DFT results

Calculations on Na3V6N11 (P4bm) (+3.6% biaxial strain in the (100) plane, other dimensions held) with r²SCAN+D3(BJ) yield a directional harmonic mean hole mass ⟨1/mh*⟩⁻¹ of 1.872 m_e. With PET-OMat-S (machine-learned potential), we obtain for rhombohedral ReCuPt4Ga2 (R-3m, No. 166) a lowest optical-branch frequency at the BZ center (negative for an imaginary mode) of 37.66 cm^-1. Calculations on trigonal Zn4S3Se (P3m1, No. 156) (P = 4.5 GPa) with PBEsol yield a calculated Eg of 1.77 eV. Calculations on TiGeO4 (Pnc2) with HSE03 yield a calculated Eg of 3.89 eV.